First-principles data

formula & space group & system & method & min. optical phonon freq. at Γ (imag. as negative) [1/cm] \\
\hline
HP1-SiS2 & P21/c & +2.4% uniaxial strain along [010], other dimensions held & HSE06+D3 & 75.25 \\
tungsten trioxide & P2$_{1}$/c & strained +2.4% in shear between [001] and [010] & HSE06 & 31.54 \\
RhZrHf$_{2}$ & P4/mmm & under uniaxial strain of +1.6% in the [110] direction & HSE06 & 71.85 \\
Sn$_{4}$S$_{7}$Te & Pm & - & r²SCAN+D3(BJ) & 24.75 \\